Computed values

At the r²SCAN on HSE06 geometries level, the point defect Cu_Sn in rutile tin dioxide (space group P4₂/mnm, tetragonal) (spin-3/2 center with charge 0 and roughly C_2v symmetry) (remark: the ground state is unsure) shows a net spin on all the Cu atoms of 1.03 electrons, a net spin on all the O atoms of 1.98 electrons and a net spin on all the Sn atoms of -0.02 electrons. At the DFT-HSE06 level, S on O's site next to interstitial Cu in α-quartz SiO2 (space group P3221) (charge 0, spin 1/2, about C1 symmetry) (remark: this charge is never the stable one) shows a net spin on all the Cu atoms of 0.31 electrons, a net spin on all the O atoms of 0.23 electrons, a net spin on all the S atoms of 0.23 electrons and a net spin on all the Si atoms of 0.23 electrons. According to r²SCAN on HSE06 geometries, the Zr_Hf–Cuᵢ center in m-hafnium oxide (q = 0, S = 1/2, approximately C1 symmetry) (remark: this charge is never the stable one) has a net spin on all the Cu atoms of 0.25 electrons, a net spin on all the Hf atoms of 0.18 electrons, a net spin on all the O atoms of 0.34 electrons and a net spin on all the Zr atoms of 0.23 electrons. According to DD-PBE0 on HSE06 geometries, the Cu_Zn–Liᵢ center in zinc oxide (q = +1, S = 1/2, approximately C1 symmetry) has a net spin on all the Cu atoms of 0.76 electrons, a net spin on all the Li atoms of 0.00 electrons, a net spin on all the O atoms of 0.23 electrons and a net spin on all the Zn atoms of 0.01 electrons.